{"compound": "CuAu(101) on WO3(001) (monoclinic tungsten trioxide structure)", "method": "r2SCAN+rVV10 with HSE06 band edges", "n-type Schottky barrier [eV]": 0.348}
{"compound": "Pd₂Ge(101̄0) contact to Ba₃GeO(010)", "method": "r2SCAN+rVV10 with HSE06 band edges", "remark": "this method failed a lab check: a barrier's change between two metals on one substrate", "n-type Schottky barrier [eV]": 0.723, "p-type Schottky barrier [eV]": -0.142}
{"compound": "LaRh(111) contact to Ba₂ZrO₄(001), fit 2", "method": "r2SCAN+rVV10 with HSE06 band edges", "remark": "this method failed a lab check: a barrier's change between two metals on one substrate", "n-type Schottky barrier [eV]": 0.397, "p-type Schottky barrier [eV]": 4.21}
{"compound": "TaS₂ contact to 1L PdSe₂", "method": "r2SCAN+rVV10 with HSE06 band edges", "remark": "this method failed a lab check: a barrier's change between two contacts, against spectra", "n-type Schottky barrier [eV]": 1.78, "p-type Schottky barrier [eV]": 0.462}
{"compound": "Ni₃P(100) contact to CsH(100), fit 2", "method": "r2SCAN+rVV10 with HSE06 band edges", "remark": "this method failed a lab check: a barrier's change between two metals on one substrate", "n-type Schottky barrier [eV]": 0.410, "p-type Schottky barrier [eV]": 2.81}
{"compound": "NiB(010) contact to SrSe(100)", "method": "r2SCAN+rVV10 with HSE06 band edges", "remark": "this method failed a lab check: a barrier's change between two metals on one substrate", "n-type Schottky barrier [eV]": 1.42, "p-type Schottky barrier [eV]": 1.52}
{"compound": "Pm-3m LaSn3(110) on F-43m CdTe(110)", "method": "r2SCAN+rVV10 with HSE06 band edges", "remark": "this method failed a lab check: a barrier's change between two metals on one substrate", "n-type Schottky barrier [eV]": 0.0436, "p-type Schottky barrier [eV]": 1.25}
{"compound": "TaN(101̄0) [P6̄m2] contact to SrSe(100)", "method": "r2SCAN+rVV10 with HSE06 band edges", "remark": "this method failed a lab check: a barrier's change between two metals on one substrate", "n-type Schottky barrier [eV]": 2.47, "p-type Schottky barrier [eV]": 0.467}
{"compound": "K(110) contact to GeAsSe(001), fit 2", "method": "r2SCAN+rVV10 with HSE06 band edges", "remark": "this method failed a lab check: a barrier's change between two metals on one substrate", "n-type Schottky barrier [eV]": 0.551, "p-type Schottky barrier [eV]": 1.73}
{"compound": "Mg(101̄0) contact to As₂Te₃(100)", "method": "r2SCAN+rVV10 with HSE06 band edges", "remark": "this method failed a lab check: a barrier's change between two metals on one substrate", "n-type Schottky barrier [eV]": 0.130, "p-type Schottky barrier [eV]": 0.535}
{"compound": "Fm-3m Ag(111) on Pnna GeAsSe(001)", "method": "r2SCAN+rVV10 with HSE06 band edges", "remark": "this method failed a lab check: a barrier's change between two metals on one substrate", "n-type Schottky barrier [eV]": 0.541, "p-type Schottky barrier [eV]": 1.74}
{"compound": "Ag on CdSe(101̄0)", "method": "r2SCAN with HSE06 band edges", "remark": "this method failed a lab check: a barrier's change between two contacts on one III–V crystal; this method failed a lab check: a barrier's change between two nitrides or other such compounds on Si or Ge", "n-type Schottky barrier [eV]": 0.0219, "p-type Schottky barrier [eV]": 1.39, "expt.": "Ag on CdSe: Schottky barrier for electrons 0.43 eV (300 K, n-type)"}
{"compound": "Mg(0001) contact to GaSe(0001) [P6₃/mmc]", "method": "r2SCAN+rVV10 with HSE06 band edges", "remark": "this method failed a lab check: a barrier's change between two metals on one substrate", "n-type Schottky barrier [eV]": 0.322, "p-type Schottky barrier [eV]": 1.47}
{"compound": "I4/mmm HfH2(101) on Cm AlGa3N4(010) [wurtzite (11-20)]", "method": "r2SCAN+rVV10 with HSE06 band edges", "remark": "this method failed a lab check: a barrier's change between two metals on one substrate", "n-type Schottky barrier [eV]": 1.32, "p-type Schottky barrier [eV]": 2.41}
{"compound": "Cd on CdZnTe₂(001)", "method": "r2SCAN with HSE06 band edges", "remark": "this method failed a lab check: a barrier's change between two contacts on one III–V crystal; this method failed a lab check: a barrier's change between two nitrides or other such compounds on Si or Ge", "n-type Schottky barrier [eV]": 0.471, "p-type Schottky barrier [eV]": 1.01}
{"compound": "Pd(100) contact to LiTaO₃(112̄0)", "method": "r2SCAN+rVV10 with HSE06 band edges", "remark": "this method failed a lab check: a barrier's change between two metals on one substrate", "n-type Schottky barrier [eV]": 1.77, "p-type Schottky barrier [eV]": 3.48}
{"compound": "Ho on CdS(0001)", "method": "r2SCAN with HSE06 band edges", "remark": "this method failed a lab check: a barrier's change between two contacts on one III–V crystal; this method failed a lab check: a barrier's change between two nitrides or other such compounds on Si or Ge; 4f levels left out", "n-type Schottky barrier [eV]": -0.458, "p-type Schottky barrier [eV]": 2.62}
{"compound": "Im-3m W(110) on P63mc InN(10-10)", "method": "r2SCAN+rVV10 with HSE06 band edges", "remark": "this method failed a lab check: a barrier's change between two metals on one substrate", "n-type Schottky barrier [eV]": -0.640, "p-type Schottky barrier [eV]": 1.32}
{"compound": "AlTi₄N₃(0001) contact to ZnTe(100)", "method": "r2SCAN+rVV10 with HSE06 band edges", "remark": "this method failed a lab check: a barrier's change between two metals on one substrate", "n-type Schottky barrier [eV]": 0.682, "p-type Schottky barrier [eV]": 1.35}
{"compound": "Ta(100) contact to MgS(100)", "method": "r2SCAN+rVV10 with HSE06 band edges", "remark": "this method failed a lab check: a barrier's change between two metals on one substrate", "n-type Schottky barrier [eV]": 0.0108, "p-type Schottky barrier [eV]": 3.82}
{"compound": "TaSi₂(101̄0) contact to Bi₂In₄S₉(001)", "method": "r2SCAN+rVV10 with HSE06 band edges", "remark": "this method failed a lab check: a barrier's change between two metals on one substrate", "n-type Schottky barrier [eV]": 0.575, "p-type Schottky barrier [eV]": 1.73}
{"compound": "Bi₃Se₄(0001) contact to Sr₃Ti₂O₇(001)", "method": "r2SCAN+rVV10 with HSE06 band edges", "remark": "this method failed a lab check: a barrier's change between two metals on one substrate", "n-type Schottky barrier [eV]": 2.73, "p-type Schottky barrier [eV]": 0.722}
{"compound": "P63/mmc Nb2AlC(0001) on P63/m Ba4Ta2O9(10-10), fit 2", "method": "r2SCAN+rVV10 with HSE06 band edges", "remark": "this method failed a lab check: a barrier's change between two metals on one substrate", "n-type Schottky barrier [eV]": 2.44, "p-type Schottky barrier [eV]": 3.16}
{"compound": "HoRh(110) contact to AlP(110)", "method": "r2SCAN+rVV10 with HSE06 band edges", "remark": "this method failed a lab check: a barrier's change between two metals on one substrate; 4f levels left out", "n-type Schottky barrier [eV]": 0.442, "p-type Schottky barrier [eV]": 1.82}